1. α-cristobalite SiO2(101) with 4.9 single silanols per nm², Mo atom (in Cl3HMoO; bonded to O and 3 Cl, and to O of the surface) of the adsorbed product of the step O-MoCl4* + H2O → O-MoCl3(OH)* + HCl (earlier: MoCl5 binds at O-H and loses Cl as HCl), coverage 0.61 per nm²: r2SCAN ΔSCF on r2SCAN+rVV10 geometries (remark: not checked against measurements; the product may have lower forms; about the mean of a spin-split line; functionals disagree widely; less sure for a transition metal in a compound) core-level Mo 3d5/2 binding-energy shift (relative to Mo bonded to 6 C in gaseous hexacarbonylmolybdenum) 3.53 eV, initial-state part of the Mo 3d5/2 shift (relative to Mo bonded to 6 C in gaseous hexacarbonylmolybdenum) 4.00 eV, final-state (screening) part of the Mo 3d5/2 shift (relative to Mo bonded to 6 C in gaseous hexacarbonylmolybdenum) -0.47 eV
2. lanthanum-doped Hf₀.₅Zr₀.₅O₂ in the polar Pca2_1 phase, La on 6.25% of cation sites with compensating V_O on 1.56% of O sites, fully relaxed (zero stress), one Hf₁₅Zr₁₅La₂O₆₃ SQS realization, single ferroelectric domain, Voigt axes 1 ∥ long lattice vector and 3 ∥ P counted from fluorite: r2SCAN (remark: not checked against measurements) elastic constant C11 334 GPa, elastic constant C22 362 GPa, elastic constant C33 366 GPa, elastic constant C23 122 GPa, elastic constant C13 103 GPa, elastic constant C12 129 GPa
3. 6.25 cat.% La + 6.25 cat.% Al co-doped tetragonal Hf₀.₅Zr₀.₅O₂ (P42/nmc) with compensating O vacancies on 3.12% of O sites, no applied stress, one SQS realization with cell contents Hf₁₄Zr₁₄La₂Al₂O₆₂: LDA (remark: the same calculation in r2SCAN+rVV10 missed its lab check; the polar phase is strongly distorted; the tetragonal cell is distorted, and is tetragonal only on average) energy relative to the polar Pca21 phase -40.1 meV per formula unit
4. aqueous reaction of HF₂⁻ with [In(OH)₃-OSi(OH)₃]⁻ (a cluster representing a silicate of In) that breaks the In–O bond, 1 M etchant, 3 more waters treated explicitly, bond from the metal to the incoming group forms first: LC-ωPBE-D3(BJ)/SMD//B3LYP-D4 (remark: this method missed its lab check; continuum solvation is poor at so high a charge; the metal has fewer neighbors than in many solids, so may react far more easily than its film; the metal may hold too few waters; ωB97M-V's barriers on metals are below measured ones; forms with a further bridge, which can be much lower, were left out) Gibbs energy barrier at 25 °C (largest rise from the reactants or any minimum reached first) 22.4 kJ/mol, log10 of the Eyring rate per bond in s⁻¹ (25 °C, 1 mol/L of etchant) 8.9
5. surface reaction CH₂N_ads → CH₂_ads + N_ads on single-crystal Mo(321): r2SCAN+rVV10//rev-vdW-DF2 (remark: the same calculation in rev-vdW-DF2 missed its lab check) activation barrier from the adsorbed reactant 0.71 eV
6. clean Ge(100)-p(2×2) with buckled dimers, Hf atom (in C6H18HfN3; bonded to 3 N, and to 2 Ge of the surface) of the adsorbed product of the step Hf(NMe2)4 → Hf(NMe2)3* + NMe2*, surface coverage 0.78 nm⁻²: r2SCAN ΔSCF on r2SCAN+rVV10 geometries (remark: not checked against measurements; the product may have lower forms; less sure for a transition metal in a compound) initial-state part of the Hf 4f7/2 shift (relative to Hf bonded to 4 N in gaseous Hf(NMe2)4) 2.47 eV
7. a-InGaO (In:Ga = 1:2), O atom (bonded to 1 In and 2 Ga; to 2 In and 2 Ga without the defect; 2.85 Å from the defect) at interstitial H (charge -1; as a hydroxyl; nearest metals In at 2.6 Å, In at 2.7 Å, Ga at 2.9 Å, Ga at 3.0 Å and Ga at 3.2 Å): HSE06 on r2SCAN geometries (remark: such values missed their lab check; a learned potential made the glass; metals trap two of the electrons, and in HSE06 such forms are almost never as stable as charge +1; includes a lasting rearrangement of the glass) quadrupole coupling C_Q of ¹⁷O 4.83 MHz
8. gas-phase dissociative electron attachment e⁻ + AuCl(CNMe) → Au(CNMe) + Cl⁻, CNMe: methyl isocyanide: r2SCAN-D4//ωB97X-D3(BJ) (remark: not checked against measurements) thermochemical threshold energy at 0 K 1.27 eV
9. surface reaction Al(CH₃)₂BrCl* + TiBr₃* → Ti(CH₃)Br₃* + Al(CH₃)BrCl* on the Al-terminated γ-TiAl(110) surface: RPBE//rev-vdW-DF2 (remark: may include the slab's own magnetism; only an estimate, as no saddle converged; further bonds break past the saddle) activation barrier from the separately adsorbed reactants 1.22 eV
10. amorphous InGaZnO_x (In/Ga/Zn molar ratio 5/1/6), In atom (bonded to 5 O at 2.08 to 2.26 Å), pristine structure from quench run 2: LAK on r2SCAN geometries (remark: such values missed their lab check, which had only other elements; a learned potential made the glass) quadrupole coupling C_Q of ¹¹⁵In 218 MHz
11. gas-phase electron-impact dissociative ionization e + WHF₂ → WF₂⁺ + H + 2e: PBE0-D3(BJ)//ωB97X-D3(BJ) (remark: not checked against measurements; a ground state's spin is unsure) thermochemical threshold energy at 0 K 11.08 eV
12. the gas-phase reaction BMe2(NHMe) → BMe2 + NHMe: a collision-limit estimate on ωB97M(2)//PBE0-D3(BJ) (remark: not checked against measurements) log10 of an upper bound on the high-pressure rate constant in s⁻¹ (200 °C) -41.0, log10 of an upper bound on the high-pressure rate constant in s⁻¹ (300 °C) -30.4, log10 of an upper bound on the high-pressure rate constant in s⁻¹ (400 °C) -22.9